Computed values

* Ta2Au2In in I4/mmm: r²SCAN volume 18.8 Å³ per atom
* VSbO<sub>5</sub> in C2/c, no. 15: PET-OMAD-S (machine-learned potential) volume 14.6 Å³ per atom
* VNi in Cmmm: r²SCAN volume 11.7 Å³ per atom
* V<sub>3</sub>Ti<sub>2</sub>C<sub>4</sub> in C2/m, no. 12, at 8 GPa: r²SCAN volume 9.9 Å³ per atom
* ordered LiInSe<sub>1.5</sub>Te<sub>0.5</sub> in C2, no. 5: PET-OMAD-S+D3(BJ) (machine-learned potential) volume 26.0 Å³ per atom
* Co<sub>2</sub>TiNa<sub>3</sub>O<sub>6</sub> in C2/m, no. 12: GGA-PBEsol (remark: doubtful) volume 9.8 Å³ per atom
* La<sub>6</sub>As<sub>2</sub>SbBi<sub>3</sub> in C2/m, no. 12: GGA-PBEsol volume 32.6 Å³ per atom
* ordered InP<sub>0.5</sub>As<sub>0.25</sub>Sb<sub>0.25</sub> in R3m, no. 160: r²SCAN volume 28.7 Å³ per atom